{"compound": "Ti5Si3", "space_group": "P63/mcm", "method": "r2SCAN", "formation energy [eV atom⁻¹]": -0.80, "measured": "formation enthalpy = -580.3 kJ/mol (298 K)"}